Relaxed structures from a DFT study of Fe on In's site at the In core of the 90° Shockley partial in InP (F-43m)

They can include metastable forms and reference structures, such as a clean host or a free molecule. Learned potentials proposed many of the starting structures, and made any amorphous part.

The defect in the dipole's cell (FeIn287P288, charge -1, net moment 4 μB), relaxed in r2SCAN:
576
Lattice="20.4103 -20.5032 0.021 22.9027 20.5032 -0.0398 0 0 16.707" pbc="T T T"
P 11.417 -10.664 0.022
P 21.137 -7.262 0.002
P 28.303 -7.27 0.002
In 8.953 -6.358 0.015
In 23.547 -6.399 0
In 30.704 -6.441 0.024
P 30.781 -3.871 0.011
P 37.692 -3.934 0
P 8.855 -3.806 0.012
P 23.695 -3.837 -0.004
In 3.965 -2.976 0.004
In 18.929 -2.978 -0.004
In 1.111 0.427 0
In 8.2 0.414 0.028
P 36.877 2.936 -0.007
P 22.063 2.991 -0.012
In 17.304 3.879 -0.007
In 24.477 3.864 -0.012
P 17.431 6.431 0
P 24.596 6.42 -0.005
P 31.882 6.362 0.039
In 19.812 7.271 -0.006
In 27.015 7.266 0.001
In 34.306 7.256 -0.007
P 12.651 9.768 -0.016
P 19.838 9.827 0.005
P 27.053 9.828 -0.005
In 15.038 10.614 0.029
In 22.23 10.689 -0.009
In 29.471 10.689 0.008
P 22.182 13.249 -0.015
P 29.442 13.25 -0.015
In 17.389 14.018 -0.003
In 24.586 14.105 -0.021
In 19.637 17.491 -0.031
P 3.534 -0.439 0.062
In 31.864 3.782 0.114
P 15.005 13.168 0.089
In 14.548 0.677 0.166
In 33.183 -3.093 0.289
P 33.931 -0.619 0.903
In 12.07 0.609 1.457
P 36.004 -0.631 1.743
P 12.756 -3.71 1.925
In 12.676 -6.286 2.028
In 15.281 -2.899 2.048
P 30.051 -0.5 2.008
In 25.385 0.446 1.992
In 40.848 0.448 2.038
P 11.429 3.048 1.998
In 6.782 3.892 2.011
In 13.805 3.931 1.993
In 9.079 7.267 2.014
In 23.224 17.511 2.049
P 22.84 20.058 2.044
P 17.624 -17.506 2.088
In 20.038 -16.647 2.092
P 19.913 -14.093 2.091
P 27.089 -14.063 2.061
In 15.031 -13.262 2.097
In 22.323 -13.242 2.088
P 15.036 -10.683 2.093
P 22.286 -10.684 2.087
P 29.451 -10.689 2.074
In 31.865 -9.918 2.082
In 10.216 -9.756 2.115
In 17.465 -9.819 2.094
In 24.688 -9.824 2.087
P 31.845 -7.373 2.093
P 17.517 -7.253 2.098
P 24.721 -7.267 2.086
P 10.234 -7.171 2.101
In 19.945 -6.401 2.092
In 27.122 -6.426 2.085
P 27.227 -3.865 2.077
P 5.224 -3.813 2.105
P 20.099 -3.841 2.096
In 36.513 -3.146 2.103
In 22.523 -2.966 2.08
In 29.623 -3.044 2.095
In 7.65 -2.907 2.137
P 15.896 -0.411 2.092
P 22.947 -0.426 2.058
In 4.79 0.433 2.126
In 18.274 0.431 2.108
P 4.407 2.98 2.062
P 18.488 2.986 2.074
P 25.704 2.994 2.063
In 35.543 3.723 2.08
In 28.158 3.825 2.074
In 20.878 3.853 2.079
P 35.507 6.32 2.069
P 20.999 6.41 2.085
P 28.242 6.393 2.083
P 13.834 6.472 2.074
In 30.674 7.243 2.132
In 16.237 7.25 2.085
In 23.396 7.278 2.085
P 16.243 9.802 2.116
P 23.435 9.838 2.083
P 30.706 9.824 2.096
In 18.63 10.655 2.093
In 25.844 10.698 2.082
P 18.584 13.211 2.095
P 25.812 13.26 2.072
In 20.968 14.083 2.076
In 28.229 14.131 2.076
P 20.837 16.641 2.058
In 34.224 -6.549 2.222
P 7.242 -0.371 2.245
P 33.032 2.884 2.252
P 34.165 -4.007 2.41
In 32.352 0.414 2.652
P 12.325 -0.412 3.852
In 28.83 0.426 4.041
In 37.084 0.426 3.993
In 11.652 -2.873 4.086
P 26.445 -0.439 4.132
P 39.563 -0.438 4.056
In 1.137 0.434 4.148
P 14.914 2.983 4.106
P 36.849 2.971 4.15
P 7.879 3.106 4.135
In 39.29 3.84 4.13
In 10.275 3.937 4.093
P 10.256 6.48 4.116
P 24.438 16.65 4.141
In 19.637 17.524 4.134
P 21.234 -17.517 4.177
In 23.64 -16.662 4.175
P 16.276 -14.103 4.179
P 23.51 -14.107 4.176
In 25.909 -13.257 4.166
In 18.699 -13.244 4.178
P 11.421 -10.676 4.195
P 18.677 -10.684 4.177
P 25.856 -10.702 4.172
In 28.256 -9.881 4.166
In 13.835 -9.76 4.171
In 21.093 -9.83 4.176
P 21.14 -7.271 4.175
P 28.249 -7.336 4.174
P 13.862 -7.177 4.15
In 30.663 -6.603 4.187
In 16.311 -6.351 4.179
In 23.545 -6.403 4.172
In 9.033 -6.229 4.193
P 30.642 -4.076 4.167
P 37.702 -3.907 4.205
P 16.429 -3.788 4.181
P 23.686 -3.846 4.168
P 9.069 -3.625 4.197
In 3.94 -2.987 4.183
In 18.898 -2.959 4.177
In 26.091 -2.987 4.163
P 3.54 -0.445 4.17
P 19.362 -0.43 4.235
In 14.722 0.414 4.185
In 21.789 0.439 4.177
P 29.353 2.947 4.186
P 22.077 2.991 4.163
In 17.303 3.827 4.162
In 24.494 3.856 4.155
P 17.403 6.388 4.18
P 24.613 6.42 4.166
P 31.878 6.353 4.244
In 19.795 7.244 4.173
In 34.309 7.241 4.164
In 12.658 7.277 4.161
In 27.03 7.281 4.167
P 12.64 9.822 4.176
P 19.826 9.803 4.178
P 27.079 9.851 4.165
In 15.049 10.604 4.211
In 22.218 10.674 4.172
In 29.501 10.737 4.175
P 22.174 13.234 4.164
P 29.51 13.317 4.158
In 17.391 14.038 4.189
In 24.575 14.094 4.158
In 31.846 3.773 4.334
P 15.025 13.148 4.266
In 8.368 0.589 4.376
In 32.927 -3.13 4.489
P 32.254 -0.639 5.129
In 10.853 0.591 5.651
P 30.175 -0.636 5.951
P 36.121 -0.503 6.138
In 40.82 0.433 6.147
In 29.585 -3.132 6.241
In 25.356 0.461 6.248
P 11.428 3.042 6.167
In 13.822 3.855 6.221
In 28.121 3.855 6.247
P 13.83 6.413 6.24
In 9.071 7.27 6.219
P 25.803 13.243 6.244
In 20.97 14.091 6.249
In 28.217 14.109 6.24
P 20.833 16.652 6.226
In 23.222 17.523 6.227
P 22.85 20.074 6.192
P 17.603 -17.517 6.261
In 20.025 -16.661 6.264
P 19.904 -14.103 6.268
P 27.083 -14.068 6.272
In 22.316 -13.253 6.266
In 15.073 -13.218 6.268
P 15.053 -10.652 6.256
P 22.279 -10.693 6.266
P 29.45 -10.684 6.261
In 31.856 -9.888 6.292
In 10.217 -9.761 6.281
In 17.48 -9.806 6.263
In 24.68 -9.833 6.258
P 24.708 -7.278 6.263
P 31.844 -7.344 6.302
P 10.232 -7.175 6.278
P 17.528 -7.246 6.255
In 27.111 -6.455 6.265
In 19.953 -6.399 6.261
In 12.673 -6.291 6.263
P 27.192 -3.899 6.262
P 5.203 -3.842 6.262
P 20.104 -3.844 6.256
P 12.744 -3.71 6.269
In 36.505 -3.053 6.277
In 22.526 -2.973 6.259
In 7.617 -2.916 6.263
In 15.251 -2.901 6.298
P 6.994 -0.43 6.311
P 22.952 -0.435 6.264
In 4.627 0.425 6.295
In 18.119 0.435 6.309
P 4.384 2.982 6.254
P 18.477 2.98 6.26
P 25.681 3.006 6.257
In 20.88 3.839 6.252
In 35.636 3.846 6.279
In 6.762 3.884 6.252
P 20.996 6.4 6.261
P 28.231 6.415 6.264
P 35.556 6.406 6.254
In 16.226 7.236 6.273
In 23.397 7.265 6.253
In 30.661 7.269 6.308
P 16.239 9.79 6.299
P 23.432 9.826 6.257
P 30.701 9.842 6.271
In 18.63 10.641 6.267
In 25.842 10.683 6.253
P 18.592 13.196 6.268
In 34.235 -6.538 6.369
P 15.659 -0.368 6.412
P 33.217 2.94 6.433
P 34.19 -3.991 6.487
In 33.842 0.462 6.824
P 10.577 -0.431 8.028
In 29.127 0.434 8.193
In 37.359 0.403 8.17
In 25.901 -13.205 8.346
P 25.874 -10.654 8.349
In 28.282 -9.827 8.349
P 13.895 -7.224 8.329
P 23.695 -3.838 8.349
In 26.101 -2.962 8.343
In 11.274 -2.895 8.261
P 39.745 -0.454 8.279
P 26.642 -0.433 8.262
In 21.761 0.444 8.333
P 36.878 2.937 8.346
P 7.935 2.983 8.318
P 29.388 2.976 8.313
P 14.989 3.11 8.343
In 10.301 3.89 8.276
In 24.473 3.864 8.345
In 39.293 3.854 8.323
P 10.254 6.439 8.3
In 12.661 7.234 8.338
In 34.306 7.256 8.347
P 12.647 9.782 8.344
P 27.052 9.827 8.349
In 22.232 10.69 8.346
P 22.182 13.25 8.339
P 29.441 13.25 8.339
In 24.586 14.105 8.333
P 24.455 16.662 8.315
In 19.637 17.491 8.322
P 21.221 -17.52 8.356
In 23.622 -16.66 8.361
P 16.28 -14.09 8.36
P 23.513 -14.1 8.356
In 18.703 -13.235 8.359
P 11.417 -10.664 8.375
P 18.675 -10.674 8.356
In 13.844 -9.792 8.352
In 21.092 -9.823 8.354
P 21.137 -7.262 8.355
P 28.303 -7.27 8.356
In 8.952 -6.36 8.369
In 16.334 -6.383 8.351
In 23.547 -6.399 8.353
In 30.706 -6.445 8.383
P 30.782 -3.874 8.366
P 37.692 -3.933 8.354
P 8.853 -3.807 8.368
P 16.48 -3.83 8.35
In 3.965 -2.975 8.359
In 18.927 -2.979 8.352
P 3.535 -0.438 8.419
P 19.36 -0.447 8.35
In 1.111 0.428 8.355
In 8.188 0.408 8.387
P 22.056 2.993 8.353
In 17.364 3.893 8.358
P 17.435 6.44 8.363
P 24.595 6.42 8.35
P 31.882 6.362 8.393
In 19.823 7.276 8.353
In 27.014 7.266 8.355
P 19.839 9.83 8.359
In 15.04 10.615 8.39
In 29.471 10.688 8.361
P 15.004 13.168 8.443
In 17.389 14.019 8.352
In 14.54 0.597 8.547
In 31.863 3.782 8.467
In 33.183 -3.094 8.643
P 33.932 -0.62 9.256
In 12.052 0.602 9.825
P 36.004 -0.632 10.097
P 12.753 -3.709 10.286
In 25.385 0.445 10.346
P 17.624 -17.506 10.442
In 20.038 -16.647 10.447
P 19.913 -14.093 10.444
P 27.087 -14.061 10.419
In 22.323 -13.242 10.443
P 15.037 -10.684 10.446
P 22.286 -10.685 10.44
P 29.451 -10.687 10.432
In 17.465 -9.819 10.447
In 24.688 -9.824 10.442
P 24.721 -7.267 10.439
In 19.944 -6.401 10.445
In 27.121 -6.426 10.44
In 12.674 -6.284 10.384
P 27.227 -3.866 10.43
In 22.522 -2.966 10.433
In 29.623 -3.044 10.449
In 15.277 -2.902 10.419
P 30.051 -0.501 10.361
P 22.946 -0.426 10.413
In 40.848 0.448 10.393
P 4.4 2.978 10.423
P 11.424 3.043 10.365
P 25.704 2.993 10.418
In 35.543 3.723 10.433
In 28.157 3.825 10.427
In 6.771 3.894 10.389
In 13.804 3.917 10.45
In 20.866 3.851 10.449
P 35.507 6.32 10.422
P 20.997 6.409 10.444
P 28.241 6.393 10.436
P 13.834 6.461 10.445
In 9.077 7.27 10.391
In 23.394 7.276 10.441
P 23.433 9.838 10.438
P 30.706 9.824 10.45
In 25.843 10.698 10.436
P 18.583 13.209 10.45
P 25.811 13.26 10.426
In 20.968 14.082 10.431
In 28.228 14.131 10.43
P 20.836 16.64 10.412
In 23.224 17.511 10.403
P 22.84 20.058 10.399
In 15.031 -13.262 10.451
In 31.868 -9.926 10.457
In 10.215 -9.756 10.469
P 31.846 -7.379 10.452
P 17.517 -7.253 10.452
P 10.233 -7.172 10.455
P 5.223 -3.813 10.459
P 20.099 -3.842 10.45
In 36.513 -3.147 10.457
In 7.648 -2.906 10.494
P 15.893 -0.419 10.483
In 4.793 0.432 10.484
In 18.266 0.435 10.464
P 18.471 2.99 10.464
In 16.234 7.247 10.458
In 30.674 7.242 10.486
P 16.241 9.8 10.473
In 18.628 10.653 10.451
In 34.224 -6.551 10.579
P 7.246 -0.369 10.61
P 33.032 2.884 10.604
P 34.165 -4.008 10.764
In 32.353 0.414 11.005
P 12.325 -0.406 12.214
In 37.084 0.426 12.346
In 11.647 -2.86 12.446
P 39.562 -0.439 12.409
In 28.83 0.426 12.393
P 21.231 -17.518 12.533
In 23.636 -16.662 12.535
P 16.276 -14.103 12.533
P 23.509 -14.107 12.531
In 25.909 -13.256 12.526
In 18.699 -13.245 12.531
P 11.421 -10.676 12.548
P 18.677 -10.685 12.53
P 25.855 -10.702 12.527
In 28.256 -9.88 12.525
In 13.835 -9.76 12.525
In 21.092 -9.831 12.529
P 21.14 -7.272 12.528
P 28.249 -7.335 12.529
P 13.862 -7.178 12.504
In 30.663 -6.603 12.543
In 16.312 -6.355 12.535
In 23.545 -6.403 12.525
In 9.032 -6.229 12.547
P 30.642 -4.076 12.521
P 16.431 -3.794 12.543
P 23.687 -3.847 12.52
In 3.939 -2.988 12.537
In 18.898 -2.958 12.532
In 26.091 -2.987 12.516
P 3.54 -0.446 12.526
P 26.446 -0.44 12.484
In 1.137 0.434 12.503
In 21.785 0.438 12.532
P 29.355 2.947 12.538
P 22.077 2.989 12.522
P 36.848 2.97 12.503
P 7.895 3.109 12.494
In 17.221 3.818 12.544
In 39.289 3.84 12.483
In 10.304 3.924 12.501
In 24.492 3.856 12.51
P 17.394 6.381 12.545
P 24.612 6.419 12.52
P 10.268 6.473 12.475
In 19.781 7.238 12.532
In 34.309 7.241 12.517
In 27.029 7.281 12.521
P 12.646 9.789 12.54
P 19.823 9.798 12.534
P 27.079 9.85 12.519
In 22.214 10.672 12.526
In 29.5 10.736 12.529
P 22.172 13.232 12.518
P 29.51 13.317 12.512
In 17.39 14.035 12.545
In 24.574 14.092 12.511
P 24.437 16.648 12.495
In 19.636 17.523 12.488
P 37.702 -3.909 12.559
P 9.068 -3.626 12.552
P 19.359 -0.43 12.589
In 14.71 0.482 12.554
P 14.813 3.041 12.613
P 31.879 6.353 12.597
In 12.686 7.232 12.578
In 15.045 10.597 12.574
P 15.024 13.142 12.62
In 8.395 0.592 12.739
In 31.847 3.773 12.687
In 32.927 -3.13 12.843
P 32.254 -0.639 13.482
In 10.886 0.66 14.017
P 30.175 -0.634 14.304
P 36.121 -0.504 14.491
In 40.819 0.432 14.5
P 11.6 3.073 14.501
P 22.848 20.072 14.545
P 17.601 -17.517 14.615
In 20.022 -16.661 14.619
P 19.903 -14.103 14.622
P 27.087 -14.069 14.626
In 22.315 -13.252 14.62
In 15.072 -13.219 14.621
P 15.053 -10.653 14.609
P 22.278 -10.693 14.62
P 29.452 -10.687 14.614
In 31.861 -9.893 14.644
In 10.217 -9.76 14.635
In 17.48 -9.809 14.616
In 24.679 -9.833 14.612
P 17.529 -7.25 14.609
P 24.707 -7.277 14.617
P 10.233 -7.176 14.631
In 27.11 -6.454 14.619
In 19.954 -6.4 14.615
In 12.673 -6.289 14.616
P 27.191 -3.898 14.616
P 5.203 -3.843 14.616
P 20.106 -3.846 14.608
P 12.744 -3.709 14.622
In 29.584 -3.13 14.594
In 36.505 -3.054 14.63
In 22.527 -2.974 14.611
In 7.617 -2.914 14.616
P 22.953 -0.437 14.617
In 4.635 0.425 14.647
In 25.357 0.46 14.601
P 4.389 2.982 14.609
P 18.463 2.982 14.613
P 25.685 3.005 14.609
In 20.863 3.836 14.604
In 35.636 3.845 14.633
In 6.77 3.881 14.605
Fe 13.813 3.862 14.583
In 28.123 3.855 14.599
P 13.833 6.233 14.602
P 20.993 6.397 14.614
P 28.231 6.415 14.617
P 35.556 6.406 14.608
In 16.164 7.203 14.629
In 9.08 7.263 14.573
In 23.392 7.263 14.606
P 23.431 9.825 14.61
P 30.701 9.842 14.624
In 18.619 10.63 14.622
In 25.841 10.682 14.607
P 18.589 13.188 14.621
P 25.802 13.242 14.597
In 20.966 14.087 14.603
In 28.217 14.108 14.594
P 20.832 16.649 14.579
In 23.22 17.521 14.58
P 31.845 -7.348 14.654
In 34.235 -6.539 14.723
In 15.249 -2.889 14.651
P 7.002 -0.429 14.663
In 18.109 0.441 14.662
In 30.661 7.269 14.661
P 16.233 9.768 14.655
P 34.189 -3.991 14.84
P 15.651 -0.361 14.764
P 33.217 2.94 14.786
In 33.842 0.462 15.177
P 10.587 -0.424 16.375
In 29.127 0.434 16.547
In 37.359 0.403 16.524
P 14.911 3.189 16.548
In 11.274 -2.887 16.61
P 39.744 -0.455 16.633
P 26.643 -0.433 16.615
In 10.361 3.876 16.562
P 10.269 6.43 16.647
In 12.687 7.213 16.63
P 21.22 -17.521 16.709
In 23.622 -16.66 16.712
P 16.28 -14.09 16.714
P 23.513 -14.1 16.708
In 18.702 -13.236 16.713
In 25.901 -13.206 16.696
P 18.675 -10.674 16.71
P 25.874 -10.655 16.702
In 13.844 -9.793 16.705
In 21.092 -9.822 16.708
In 28.282 -9.828 16.698
P 13.895 -7.225 16.68
In 16.335 -6.384 16.703
P 16.484 -3.833 16.695
In 26.101 -2.961 16.697
P 19.361 -0.448 16.697
In 21.761 0.443 16.683
P 7.973 2.989 16.659
P 29.389 2.976 16.666
In 39.292 3.854 16.677
P 24.455 16.662 16.668
